With PBE+D3(BJ), we obtain for a sheet of beta-GaSe in P63/mmc (1 layer) a mean nearest-neighbour distance of 2.461 angstrom, a thickness between the outermost atoms of 4.809 angstrom and a lattice constant a of 3.770 angstrom. With r2SCAN+D3(BJ), we obtain for a two-dimensional structure of ordered Sn0.75Ge0.25Se2 in P2/m, monoclinic (1L nanosheet) a mean nearest-neighbour distance of 2.646 angstrom, a thickness between the outermost atoms of 3.223 angstrom, a lattice constant a of 3.768 angstrom and a unit-cell edge length b of 13.04 angstrom.